First-principles data

1. orthorhombic ordered Zn₀.₅Cd₀.₅Br₂ (#17): PET-MAD-S 1.6 (machine-learned potential) (remark: without LO-TO splitting) highest optical phonon frequency at Γ 222 cm⁻¹
2. hexagonal FeTe (#194), at the lattice parameters of PdTe: HISS (remark: without LO-TO splitting) highest optical phonon frequency at Γ 213 cm⁻¹
3. tetragonal scheelite BiVO₄ (#88), biaxially strained by +2% in the (001) plane, cell otherwise fixed: DFT (PBEsol) (remark: without LO-TO splitting) highest optical phonon frequency at Γ 789 cm⁻¹ [lab value: unstrained BiVO4 (C2/c): highest zone-centre phonon = 820 cm⁻¹ (powder, symmetric V-O stretching, Raman-active modes only, Raman spectroscopy)]
4. Hg5S2Te3 (Imm2): PET-OMat-S+D3(BJ) (machine-learned potential) (remark: without LO-TO splitting) highest optical phonon frequency at Γ 238 cm⁻¹